First-principles data

baddeleyite-type HfO2, H_i defect, charge 0, spin 1/2, about C1 symmetry, nucleus: O with 4 Hf at 2.14 to 2.26 Å, 2.47 Å from the atom with the most spin | PBEsol on HSE06 geometries (remark: this charge is never the stable one; the sign means little, as η is near 1) | quadrupole coupling eQVzz/h of ¹⁷O 0.65 MHz
α-quartz SiO2, (F_i–F_O) defect complex, charge -1, spin 1/2, about C1 symmetry, nucleus: O with 2 Si at 1.60 to 1.65 Å, 1.65 Å from the atom with the most spin | r2SCAN on HSE06 geometries (remark: this charge is never the stable one) | quadrupole coupling eQVzz/h of ¹⁷O -4.29 MHz | net spin on the atom (in its Voronoi cell) 0.097 electrons
sapphire (Al2O3), Sb_Al defect, charge -3, spin 1/2, about C1 symmetry, nucleus: O with 4 Al at 1.86 to 2.06 Å, 2.92 Å from the atom with the most spin | r2SCAN on HSE06 geometries (remark: this charge is never the stable one) | quadrupole coupling eQVzz/h of ¹⁷O 3.32 MHz | net spin on the atom (in its Voronoi cell) 0.046 electrons